crystal, symmetry, theory, result
Ta6Rh5Pt, Immm, r2SCAN meta-GGA, Fermi-level DOS projected onto Ta 5d orbitals (per eV per Ta atom) 0.84; Fermi-level DOS projected onto Rh 4d orbitals (per eV per Rh atom) 0.34; Fermi-level DOS projected onto Pt 5d orbitals (per eV per Pt atom) 0.19
Pd8Bi2Te, C2/m, r2SCAN meta-GGA, Fermi-level DOS projected onto Pd 4d orbitals (per eV per Pd atom) 0.27; Fermi-level DOS projected onto Bi 6s orbitals (per eV per Bi atom) 0.058; Fermi-level DOS projected onto Bi 6p orbitals (per eV per Bi atom) 0.37; Fermi-level DOS projected onto Te 5s orbitals (per eV per Te atom) 0.078; Fermi-level DOS projected onto Te 5p orbitals (per eV per Te atom) 0.41
V12IrSi3, Pmmm, r2SCAN meta-GGA, Fermi-level DOS projected onto V 3d orbitals (per eV per V atom) 1.08; Fermi-level DOS projected onto Ir 5d orbitals (per eV per Ir atom) 0.32; Fermi-level DOS projected onto Si 3p orbitals (per eV per Si atom) 0.15
ScNb2Al4, I4/mmm, r2SCAN meta-GGA, Fermi-level DOS projected onto Sc 3d orbitals (per eV per Sc atom) 0.54; Fermi-level DOS projected onto Nb 4d orbitals (per eV per Nb atom) 0.66; Fermi-level DOS projected onto Al 3p orbitals (per eV per Al atom) 0.13
YCo2Ge2, P4/nmm, r2SCAN meta-GGA, Fermi-level DOS projected onto Y 4d orbitals (per eV per Y atom) 0.59; Fermi-level DOS projected onto Co 3d orbitals (per eV per Co atom) 0.82; Fermi-level DOS projected onto Ge 4s orbitals (per eV per Ge atom) 0.022; Fermi-level DOS projected onto Ge 4p orbitals (per eV per Ge atom) 0.28
Ca2Cu4Ga3Sn, P-4m2, r2SCAN meta-GGA, Fermi-level DOS projected onto Ca 3d orbitals (per eV per Ca atom) 0.40; Fermi-level DOS projected onto Cu 3d orbitals (per eV per Cu atom) 0.10; Fermi-level DOS projected onto Ga 4s orbitals (per eV per Ga atom) 0.049; Fermi-level DOS projected onto Ga 4p orbitals (per eV per Ga atom) 0.53; Fermi-level DOS projected onto Sn 5s orbitals (per eV per Sn atom) 0.051; Fermi-level DOS projected onto Sn 5p orbitals (per eV per Sn atom) 0.31
SrMg3, R-3m, r2SCAN meta-GGA, Fermi-level DOS projected onto Sr 4d orbitals (per eV per Sr atom) 1.08
GdNiGa4, Cmcm, r2SCAN meta-GGA, Fermi-level DOS projected onto Gd 5d orbitals (per eV per Gd atom) 0.41; Fermi-level DOS projected onto Gd 4f orbitals (per eV per Gd atom) 0.057; Fermi-level DOS projected onto Ni 3d orbitals (per eV per Ni atom) 0.30; Fermi-level DOS projected onto Ga 4s orbitals (per eV per Ga atom) 0.048; Fermi-level DOS projected onto Ga 4p orbitals (per eV per Ga atom) 0.20
Ag3Zn5, Cmmm, r2SCAN meta-GGA, Fermi-level DOS projected onto Ag 4d orbitals (per eV per Ag atom) 0.030; Fermi-level DOS projected onto Zn 3d orbitals (per eV per Zn atom) 0.004
SrRhAs2, Imm2, r2SCAN meta-GGA, Fermi-level DOS projected onto Sr 4d orbitals (per eV per Sr atom) 0.32; Fermi-level DOS projected onto Rh 4d orbitals (per eV per Rh atom) 0.96; Fermi-level DOS projected onto As 4s orbitals (per eV per As atom) 0.017; Fermi-level DOS projected onto As 4p orbitals (per eV per As atom) 0.33
Sc2ZnAl9, P4/mmm, r2SCAN meta-GGA, Fermi-level DOS projected onto Sc 3d orbitals (per eV per Sc atom) 0.62; Fermi-level DOS projected onto Zn 3d orbitals (per eV per Zn atom) 0.031; Fermi-level DOS projected onto Al 3p orbitals (per eV per Al atom) 0.25
TbFe2Zn20, Fd-3m, r2SCAN meta-GGA, Fermi-level DOS projected onto Tb 5d orbitals (per eV per Tb atom) 0.61; Fermi-level DOS projected onto Fe 3d orbitals (per eV per Fe atom) 0.96; Fermi-level DOS projected onto Zn 3d orbitals (per eV per Zn atom) 0.007
La2Pt15Au2, R-3m, r2SCAN meta-GGA, Fermi-level DOS projected onto La 5d orbitals (per eV per La atom) 0.21; Fermi-level DOS projected onto La 4f orbitals (per eV per La atom) 0.051; Fermi-level DOS projected onto Pt 5d orbitals (per eV per Pt atom) 0.71; Fermi-level DOS projected onto Au 5d orbitals (per eV per Au atom) 0.16
GeV4Se8, I-4m2, r2SCAN meta-GGA, Fermi-level DOS projected onto Ge 4s orbitals (per eV per Ge atom) 0.11; Fermi-level DOS projected onto Ge 4p orbitals (per eV per Ge atom) 0.080; Fermi-level DOS projected onto V 3d orbitals (per eV per V atom) 1.01; Fermi-level DOS projected onto Se 4p orbitals (per eV per Se atom) 0.093
Zr6SiBi2, P-62m, r2SCAN meta-GGA, Fermi-level DOS projected onto Zr 4d orbitals (per eV per Zr atom) 0.46; Fermi-level DOS projected onto Si 3p orbitals (per eV per Si atom) 0.065; Fermi-level DOS projected onto Bi 6s orbitals (per eV per Bi atom) 0.003; Fermi-level DOS projected onto Bi 6p orbitals (per eV per Bi atom) 0.047
VFe2Pt, P4/mmm, r2SCAN meta-GGA, Fermi-level DOS projected onto V 3d orbitals (per eV per V atom) 0.76; Fermi-level DOS projected onto Fe 3d orbitals (per eV per Fe atom) 0.63; Fermi-level DOS projected onto Pt 5d orbitals (per eV per Pt atom) 0.21
Chevrel-phase PuMo6Se8, -, r2SCAN meta-GGA, Fermi-level DOS projected onto Pu 6d orbitals (per eV per Pu atom) 0.14; Fermi-level DOS projected onto Pu 5f orbitals (per eV per Pu atom) 0.79; Fermi-level DOS projected onto Mo 4d orbitals (per eV per Mo atom) 0.72; Fermi-level DOS projected onto Se 4p orbitals (per eV per Se atom) 0.24
Sr3Pt2Sn3, C2/m, r2SCAN meta-GGA, Fermi-level DOS projected onto Sr 4d orbitals (per eV per Sr atom) 0.32; Fermi-level DOS projected onto Pt 5d orbitals (per eV per Pt atom) 0.27; Fermi-level DOS projected onto Sn 5s orbitals (per eV per Sn atom) 0.046; Fermi-level DOS projected onto Sn 5p orbitals (per eV per Sn atom) 0.63
Y3PdGa12, P4/mmm, r2SCAN meta-GGA, Fermi-level DOS projected onto Y 4d orbitals (per eV per Y atom) 0.44; Fermi-level DOS projected onto Pd 4d orbitals (per eV per Pd atom) 0.27; Fermi-level DOS projected onto Ga 4s orbitals (per eV per Ga atom) 0.081; Fermi-level DOS projected onto Ga 4p orbitals (per eV per Ga atom) 0.24
Ta3AlN, Cmcm, r2SCAN meta-GGA, Fermi-level DOS projected onto Ta 5d orbitals (per eV per Ta atom) 0.60; Fermi-level DOS projected onto Al 3p orbitals (per eV per Al atom) 0.090; Fermi-level DOS projected onto N 2p orbitals (per eV per N atom) 0.12
MnRuIr2, P4/mmm, r2SCAN meta-GGA, Fermi-level DOS projected onto Mn 3d orbitals (per eV per Mn atom) 0.54; Fermi-level DOS projected onto Ru 4d orbitals (per eV per Ru atom) 0.89; Fermi-level DOS projected onto Ir 5d orbitals (per eV per Ir atom) 0.78
La2IrTe, R-3m, r2SCAN+rVV10, Fermi-level DOS projected onto La 5d orbitals (per eV per La atom) 0.80; Fermi-level DOS projected onto La 4f orbitals (per eV per La atom) 0.072; Fermi-level DOS projected onto Ir 5d orbitals (per eV per Ir atom) 0.082; Fermi-level DOS projected onto Te 5s orbitals (per eV per Te atom) 0.014; Fermi-level DOS projected onto Te 5p orbitals (per eV per Te atom) 0.16
TiMn2GaC2, P63/mmc, r2SCAN meta-GGA, Fermi-level DOS projected onto Ti 3d orbitals (per eV per Ti atom) 0.63; Fermi-level DOS projected onto Mn 3d orbitals (per eV per Mn atom) 0.69; Fermi-level DOS projected onto Ga 4s orbitals (per eV per Ga atom) 0.011; Fermi-level DOS projected onto Ga 4p orbitals (per eV per Ga atom) 0.13; Fermi-level DOS projected onto C 2p orbitals (per eV per C atom) 0.081
orthorhombic WP, -, r2SCAN meta-GGA, Fermi-level DOS projected onto W 5d orbitals (per eV per W atom) 0.59; Fermi-level DOS projected onto P 3p orbitals (per eV per P atom) 0.075
Rh2InTe, P21/c, r2SCAN meta-GGA, Fermi-level DOS projected onto Rh 4d orbitals (per eV per Rh atom) 0.34; Fermi-level DOS projected onto In 5s orbitals (per eV per In atom) 0.034; Fermi-level DOS projected onto In 5p orbitals (per eV per In atom) 0.17; Fermi-level DOS projected onto Te 5s orbitals (per eV per Te atom) 0.038; Fermi-level DOS projected onto Te 5p orbitals (per eV per Te atom) 0.21
SrBiO3, R-3c, r2SCAN meta-GGA, Fermi-level DOS projected onto Sr 4d orbitals (per eV per Sr atom) 0.013; Fermi-level DOS projected onto Bi 6s orbitals (per eV per Bi atom) 0.24; Fermi-level DOS projected onto Bi 6p orbitals (per eV per Bi atom) 0.049; Fermi-level DOS projected onto O 2p orbitals (per eV per O atom) 0.18
Sc6ZnSb2, P-62m, r2SCAN meta-GGA, Fermi-level DOS projected onto Sc 3d orbitals (per eV per Sc atom) 0.68; Fermi-level DOS projected onto Zn 3d orbitals (per eV per Zn atom) 0.019; Fermi-level DOS projected onto Sb 5s orbitals (per eV per Sb atom) 0.003; Fermi-level DOS projected onto Sb 5p orbitals (per eV per Sb atom) 0.068
Nb3CuN, Cmcm, r2SCAN meta-GGA, Fermi-level DOS projected onto Nb 4d orbitals (per eV per Nb atom) 0.90; Fermi-level DOS projected onto Cu 3d orbitals (per eV per Cu atom) 0.23; Fermi-level DOS projected onto N 2p orbitals (per eV per N atom) 0.046
TiV3Se8, R-3m, r2SCAN+rVV10, Fermi-level DOS projected onto Ti 3d orbitals (per eV per Ti atom) 0.13; Fermi-level DOS projected onto V 3d orbitals (per eV per V atom) 0.46; Fermi-level DOS projected onto Se 4p orbitals (per eV per Se atom) 0.13
Cs2Cu3AcF12, R-3m, r2SCAN meta-GGA, Fermi-level DOS projected onto Cu 3d orbitals (per eV per Cu atom) 0.16; Fermi-level DOS projected onto Ac 6d orbitals (per eV per Ac atom) 0.001; Fermi-level DOS projected onto Ac 5f orbitals (per eV per Ac atom) 0.00; Fermi-level DOS projected onto F 2p orbitals (per eV per F atom) 0.014
LaPd2P2, P4/nmm, r2SCAN meta-GGA, Fermi-level DOS projected onto La 5d orbitals (per eV per La atom) 0.25; Fermi-level DOS projected onto La 4f orbitals (per eV per La atom) 0.075; Fermi-level DOS projected onto Pd 4d orbitals (per eV per Pd atom) 0.23; Fermi-level DOS projected onto P 3p orbitals (per eV per P atom) 0.28
Nb6MoNi, I4/mmm, r2SCAN meta-GGA, Fermi-level DOS projected onto Nb 4d orbitals (per eV per Nb atom) 0.64; Fermi-level DOS projected onto Mo 4d orbitals (per eV per Mo atom) 0.53; Fermi-level DOS projected onto Ni 3d orbitals (per eV per Ni atom) 0.48